r²SCAN gives Ti2AlN (P63/mmc) (MAX-phase structure, in tension along [10-10], other stresses relaxed) a strain energy at 30% tensile strain of 472.8 meV atom⁻¹.
DD-RSH-CAM predicts that an Ar interstitial defect in ordered Ga0.25Al0.75P (P-43m) (chemically ordered alloy) has a closest argon–gallium distance, charge state +2 of 2.50 angstrom and a closest argon–aluminum distance, charge state 0 of 2.50 angstrom.
HISS gives the oxygen-vacancy–hydrogen complex near the interface of o-Hf0.5Zr0.5O2(100) grown on a-SiO2 (1.9 Å into the a-SiO2 from interface 1) (remark: one site in one model; a metastable level in HSE06; the same calculation in HSE06 missed its lab check) a trap level Et(0/-1) referenced to EV of orthorhombic Hf0.5Zr0.5O2 of 3.18 eV.
HSE06 on r2SCAN geometries gives a Ga atom (bonded to 4 O; 2.49 Å from the defect) at interstitial H (charge +1; as a hydroxyl; nearest metals Ga at 2.3 Å, Ga at 2.5 Å, Ga at 2.5 Å, Ga at 2.7 Å and Zn at 2.8 Å) in non-crystalline Ga-Zn oxide of metal composition Ga:Zn = 2:1 (remark: such values missed their lab check; a learned potential made the glass; includes a lasting rearrangement of the glass) a nuclear quadrupole coupling constant C_Q of ⁷¹Ga of 6.8 MHz.
HSE06 predicts that a Sc atom occupying a Si lattice site adjacent to an O interstitial defect in 4H-SiC (energetically preferred configuration in each charge state) (remark: not checked against measurements) has a relaxation volume for q = -1, EF at the VBM of 19.0 Å^3, a V_rel (q = -1, EF = CBM) of 18.6 Å^3, a gradient of formation energy against tensile biaxial strain, (001) plane, charge -1, p-type limit (EF at VBM) of -645 meV/%, a lowest slope of formation energy vs. tensile strain among defect orientations, uniaxial stress along [100], charge -1, Fermi level at the valence band maximum of -317 meV/% and a max. dE_f/dε over orientations (uniaxial stress ∥ [100], tensile ε > 0, q = -1, EF = E_VBM) of -133 meV/%.
PBEsol on r2SCAN+rVV10 geometries predicts that a freestanding (100)-oriented antipolar Pbca HfO2 thin film with a thickness of 6 cation layers (indexed with a = 10.0 Å, b = 5.2 Å, c = 5.0 Å, coverage of 3 H2O per 26 Å² on each surface) (remark: the same calculation in r2SCAN+rVV10 missed its lab check; the bare film is only metastable) has an E_ads per H2O on the clean slab (negative if exothermic) of -1.365 eV.
HSE06 gives Al on Ti's site next to interstitial H in tetragonal SrTiO3 (I4/mcm) (charge +1, spin 1/2, about C1 symmetry, nucleus: O with 2 Ti at 1.94 to 1.99 Å and 3 Sr at 2.63 to 2.85 Å, 5.25 Å from the atom with the most spin) (remark: some of the distortion may be the host's own) an a_iso(¹⁷O) of -3.99 MHz, an anisotropic ¹⁷O hyperfine coupling constant b (A∥ = a + 2b) of -3.79 MHz, a ¹⁷O CQ of -1.31 MHz, a ηQ of 0.69, a net unpaired spin inside the atomic Voronoi polyhedron of 0.021 electrons and a Ns↑ − Ns↓ in the atom's PAW sphere of 0.001 electrons.
HSE06 on r2SCAN geometries gives 30° Shockley partial dislocation with an B interstitial in C (Fd-3m) (Burgers vector 1/6⟨112⟩, line along ⟨110⟩, glide plane (111), core structure: glide set, with its core atoms paired along the line, one defect per 10.1 Å of line) (remark: the same calculation in r2SCAN missed its lab check in Si; the core shifts or is rebuilt, so it depends on the defects' spacing) an Eb to the dislocation (Eb > 0 attractive), EF − E_VBM = 0.07 eV of 6.40 eV and an Eb to the dislocation (Eb > 0 attractive), EF − E_VBM = 5.13 eV of 7.01 eV.
HSE06 predicts that a Ni atom occupying a Zr lattice site in baddeleyite (ZrO2) (charge -1, spin 1/2, about C1 symmetry, nucleus: O with 1 Ni at 1.87 Å and 2 Zr at 2.06 to 2.14 Å, 1.87 Å from the atom with the most spin) has a ¹⁷O principal hyperfine coupling constant (smallest in magnitude) of -8.98 MHz, a ¹⁷O principal hyperfine coupling constant (middle by magnitude) of 9.62 MHz, a ¹⁷O HFC principal value Aii (greatest in magnitude) of -9.99 MHz and a core contribution to the ¹⁷O Fermi contact term of -6.61 MHz.
r²SCAN gives an In atom (bonded to 4 O at 2.00 to 2.17 Å) in amorphous oxide with a metal composition of In:Ga:Zn = 3:2:1 (melt-quench model no. 8, without defects) (remark: such values missed their lab check, which had only other elements; a learned potential made the glass) a C_Q (e²qQ/h) of ¹¹⁵In of -435 MHz and an asymmetry parameter η of the electric field gradient tensor of 0.72.
r2SCAN ΔSCF on r2SCAN+rVV10 geometries gives a surface Si atom (bonded to 2 Si and 2 Ti, and to C of the adsorbate; level with the adsorbate-free surface's top heavy atom; one of 2 alike) beside reacted CF (split into C (on Si and Ti) and F (on Ti)) on clean C54-TiSi2(001) slab (surface coverage 0.64 nm⁻²) (remark: its lab check passed, but had no case like this; the thin slab distorts; the surface is metastable, as it has a lower form; other products may be lower) a binding energy of the Si 2p3/2 photoemission line (zero at the Fermi level, calibrated using one measured line) of 99.62 eV, a Si 2p3/2 chemical shift referenced to the substrate's own Si 2p3/2 line of 0.65 eV, an initial-state contribution to the substrate-referenced silicon 2p3/2 binding-energy shift of 0.54 eV and a ΔBE_final(Si 2p3/2) vs. substrate peak of 0.11 eV.
harmonic transition-state theory on r2SCAN+rVV10//rev-vdW-DF2 gives the reaction Ru(cymene)(chd)* → Ru(chd)* + cymene* on Ru(10-15) precovered with 0.6 cymene per nm² (1.69 nm² cell, chd: 1,3-cyclohexadiene, cymene: p-cymene) (remark: the same calculation in rev-vdW-DF2 missed its lab check on clean surfaces' barriers; the barrier may be far too high, as the path may not begin at the reactant's lowest pose; the search may have missed a lower arrangement of the layer; may be too fast, as any rise to the separated fragments isn't counted) a common logarithm of the reaction probability per surface collision from the gas phase at 300 °C, layer blocking not included of 0.0.
ωB97M-V//r2SCAN+rVV10 gives the etch step HF(g) → F (on 1 Ga) + H (on 1 P) (HF splitting its H-F bond, starting over Ga and P) on clean GaP(110) slab (surface unit cell of 1.25 nm²) (remark: not checked against measurements) an Ea from the adsorbed state of 0.31 eV, an ETS relative to the separated reactants of -0.28 eV and a reverse barrier of 0.66 eV.
r2SCAN+rVV10 gives the band of the O-H stretch of hydrogen-bonded OH bonded to three Mg (the lower in wavenumber of 2 such; one mode per cell) at the reacting site after the step O-H* + Hf(NMe2)4 → O-Hf(NMe2)3* + HNMe2 on hydroxylated MgO(111) with 13.1 bridging OH groups per nm² (0.9 nm² supercell) (remark: such values missed their lab check in r2SCAN+rVV10; the product may have lower forms; rough for a hydrogen-bonded group) an anharmonic frequency (Morse estimate) of 3189 cm⁻¹.
r2SCAN+rVV10 on rescaled r2SCAN geometries gives a B interstitial defect in MoP (P-6m2) (p(B2H6) = p(H2) = 1 bar, assuming no compound formation) (remark: not checked against measurements) a base-10 logarithm of the solid solubility of boron at 100 °C in atoms per matrix atom of -25.7, a base-10 logarithm of the solid solubility of boron at 400 °C in atoms per matrix atom of -12.0 and a base-10 logarithm of the solid solubility of boron at 800 °C in atoms per matrix atom of -5.5.
HSE06 predicts that a Ni interstitial defect in ordered Ga0.5Al0.5Sb (P-4m2) (chemically ordered alloy) (remark: a lower state may be missing; this method missed its lab check on levels) has a ZPL (e⁻ capture at q = +1) of 0.80 eV, a relaxation energy for electron capture in charge state +1 of 0.16 eV, a mean phonon energy ħω for electron capture at q = +1 of 29 meV, a Huang–Rhys factor (lower bound) for electron capture in the +1 charge state of 5.7, a classical ΔEb for nonradiative electron capture at charge +1 of 0.62 eV and a vertical emission energy for radiative electron capture by the +1 state of 0.64 eV.
r2SCAN ΔSCF on HSE06 geometries gives an O atom (bonded to 3 Al at 1.79 to 1.82 Å; 2.6 Å from the defect's centre; 5.3 Å into the amorphous Al2O3 from the other interface) at an O vacancy with added N (charge 0; spin moment 1 μB; 5.2 Å into the amorphous Al2O3 from the interface) in a stack of Al2O3 on InGa3Zn2O8 (both amorphous) (remark: atoms' shifts narrowly missed their lab check; one small model of the interface; the mean of any spin-split line; includes a wider rearrangement of the stack) a ΔEB(O 1s) relative to the same atom in the defect-free system of -0.12 eV.
r²SCAN predicts that an O vacancy with one H 2.3 Å away (charge 0; as H on metal; the missing O was bonded to 2 Ga and 1 Zn; the metals nearest to the vacant site are Ga at 1.6 Å, Zn at 2.6 Å, Ga at 2.9 Å, Zn at 3.4 Å and Ga at 3.4 Å) in amorphous oxide with a metal composition of In:Ga:Zn = 2:3:1 (remark: not checked against measurements; a learned potential made the glass; this form is never the stable one in HSE06) has an rms width of the whole ESR spectrum from In, Ga and H hyperfine coupling of 139.0 mT, a residual In, Ga and H hyperfine-induced ESR width without the dominant nucleus (SD of the full spectrum about its centre) of 31.4 mT and a normalized participation ratio of the spin density (~170-atom cell) of 0.020.
rev-vdW-DF2 on r2SCAN+rVV10 geometries gives the reaction Si-H + HBr → Si-Br + H2 of one molecule with one Si-H bond in amorphous H12Si108 (a-Si:H, 10 at.% H) (one 1.5 Å bond taken as representative, with the attacked Si bonded to 2 H and 2 Si and the leaving H bonded to 1 Si) (remark: the same calculation in r2SCAN+rVV10 missed its lab check on reaction energies; a learned potential made the glass; some cells of the glass have a lower form; the molecule splits at another bond first) a ΔE_rxn (vs. free molecule + empty glass, by-product removed to the gas phase, negative = favourable) of -0.30 eV.
HSE06 predicts that a Be atom occupying an Al lattice site adjacent to a Zn atom occupying an Al lattice site in w-AlN (charge -1, spin 1/2, about Cs symmetry, nucleus: N with 3 Al at 1.85 to 1.88 Å and 1 Zn at 1.98 Å, 3.36 Å from the atom with the most spin, mean of 2 alike) has a spin-up minus spin-down p occupation in the atom's PAW sphere of 0.028 electrons.
r2SCAN ΔSCF gives a Ga atom (neighbours O at 1.81, 1.84 and 1.87 Å; H at 1.60 Å; nearest metal Ga at 3.04 Å; 1.6 Å from the defect) at an O vacancy holding two H (charge +2; as one H on metal and a hydroxyl; the missing O was bonded to 3 Ga; nearest metals Ga at 1.8 Å, Ga at 1.9 Å, Ga at 2.3 Å, Ga at 3.0 Å and Ga at 3.7 Å) in am-Ga2O3 (remark: not checked against measurements; a learned potential made the glass; without the cell's charged background, about 0.2 eV higher per unit of positive charge) an EB(Ga 2p) − ⟨EB(Ga 2p, defect-free film)⟩ of 0.46 eV.
r2SCAN+rVV10//rev-vdW-DF2 predicts that Al(hfac)(CH3)2 adsorbed on Al/Cu-terminated θ-CuAl2(101) (hfac: hexafluoroacetylacetonate) (remark: the same calculation in rev-vdW-DF2 missed its lab check on binding energies; some starts fell apart, so it may be short-lived) has a Gibbs free energy change on adsorption (harmonic) at 200 °C and 10 Pa of -0.45 eV, a Gibbs free energy change on adsorption (harmonic) at 300 °C and 10 Pa of -0.12 eV and a Gibbs free energy change on adsorption (harmonic) at 400 °C and 10 Pa of 0.21 eV.
RPBE//rev-vdW-DF2 predicts that MoOBr4 adsorbed on Si-terminated Mo5Si3(110) (remark: the same calculation in rev-vdW-DF2 missed its lab check) has a chemisorption or physisorption energy (negative if bound) of -1.83 eV and an energy of formation from Mo(s), HBr(g), H2O(g) and H2(g) of -2.78 eV.
RPBE on r2SCAN geometries predicts that Li dissolved in Au (Fm-3m) (remark: the same calculation in r2SCAN missed its lab check on differences between solutes) has an equilibrium activation enthalpy of vacancy-assisted diffusion, with its most stable site as the zero of energy of 0.80 eV.
r2SCAN molecular dynamics gives the W PKA in WSe2 (2H polytype, coordinated by 6 Se, 150-atom supercell, T = 0 K, r2SCAN+rVV10 lattice parameters, recoil direction about 3° from [0001] and 48° from the direction to a bonded neighbor, impact parameter 0.2 Å with the Se atom 4.9 Å ahead) a largest single-atom E_kin excluding the struck atom, following a recoil of 6.91 eV of 0.9 eV, a largest single-atom E_kin excluding the struck atom, following a recoil of 11.9 eV of 1.6 eV, a largest single-atom E_kin excluding the struck atom, following a recoil of 14.3 eV of 2.3 eV, a largest single-atom E_kin excluding the struck atom, following a recoil of 15.7 eV of 2.1 eV and a largest single-atom E_kin excluding the struck atom, following a recoil of 17.2 eV of 2.3 eV.
CCSD(T)//ωB97X-D3(BJ) gives the gas-phase dissociative electron attachment e⁻ + AlCl3(PMe3) → AlCl3⁻ + PMe3 (remark: not checked against measurements) a 0 K thermochemical threshold energy of 0.22 eV.
rev-vdW-DF2 gives the decomposition of surface-bound N2O to surface-bound NO and N on Rh(111) with 3.0 coadsorbed PF3 per nm² (1.01 nm² surface supercell) (remark: this method missed its lab check on clean surfaces' barriers; the saddle is mainly another motion than the bond's breaking) an activation barrier relative to the adsorbed reactant of 0.17 eV, an Ea of the reverse step, with the products adsorbed apart as the reference of 2.07 eV, a transition-state energy referenced to the vapor-phase reactant of -0.36 eV and a ΔΔE_TS (covered − clean, each vs. gas phase) of 0.04 eV.
harmonic transition-state theory on r2SCAN+rVV10//rev-vdW-DF2 gives the reaction CH3C(CH2)(CH3)N* → CH3C(CH2)CH3* + N* on Si-terminated Mo3Si(110) precovered with 14.8 Si per nm² (1.35 nm² cell) (remark: the same calculation in rev-vdW-DF2 missed its lab check on clean surfaces' barriers; the surface itself rearranges; the layer rearranges into a higher form than its reference, and a lower one may exist; an adsorbed state may be short-lived; the layer rearranges into a lower form than its reference; the layer has a lower arrangement that the search missed; the barrier may be too low, as DFT didn't follow the whole path) a log₁₀(k_−1/s⁻¹), reverse step, per site with θ = 1 for each reacting adsorbate, T = 300 °C of 3.8.
optB86b-vdW on r2SCAN geometries predicts that a Ta atom occupying an Au lattice site in Al2Au (Fm-3m) (Δμi ≤ 0 and vacancy E_f ≥ 0 as the only bounds on the rich limits, no limits from other compounds) (remark: not checked against measurements) has a dissolution energy of Ta from bulk Ta (Au-rich) of 4.03 eV and a dissolution energy of Ta from bulk Ta (Al-rich) of 2.71 eV.
HSE06 predicts that a Ga vacancy near the interface of pseudomorphic Al0.5Ga0.5N on GaN(0001) (3.6 Å into the GaN from interface 1, the Ga face, (0001), of GaN against Al0.5Ga0.5N, at a site bonded to 4 N) (remark: one site in one model; the defect moves or rebonds away from this site; includes a wider rearrangement of the stack; this method missed its lab check; includes rebonding) has an ET,vert(+4→+3) − EV(GaN) of 1.23 eV, a reorganisation energy released in charge state +3 after vertical charge transition from +4 of 1.06 eV and a mass-weighted structural difference between the equilibrium geometries in charge states +4 and +3 of 2.0 amu^½ Å.
transition-state theory with Eckart tunneling on CCSD(T)//ωB97X-D3(BJ) predicts that the gas-phase conversion of AlH(CH3)2 to AlH(CH3CH2O)(CH3) via protonolysis by CH3CH2OH with release of CH4 (remark: the same calculation in ωB97M-V missed its lab check on rates; overstated, as the saddle lies below the reactants) has a log₁₀ of the rate coefficient in cm³ molecule⁻¹ s⁻¹ at 100 °C in the high-pressure limit of -12.6, a log₁₀ of the rate coefficient in cm³ molecule⁻¹ s⁻¹ at 200 °C in the high-pressure limit of -13.1, a log₁₀ of the rate coefficient in cm³ molecule⁻¹ s⁻¹ at 300 °C in the high-pressure limit of -13.4 and a log₁₀ of the rate coefficient in cm³ molecule⁻¹ s⁻¹ at 400 °C in the high-pressure limit of -13.5.
PBE0-D3(BJ)//ωB97X-D3(BJ) predicts that the gas-phase dissociative electron attachment e⁻ + Ru(CO)2(tBu-dad) → Ru(CO)2⁻ + tBu-dad (tBu-dad: 1,4-di-tert-butyl-1,4-diazabutadiene) (remark: not checked against measurements; a ground state's spin is unsure) has a 0 K thermochemical threshold energy of 1.59 eV.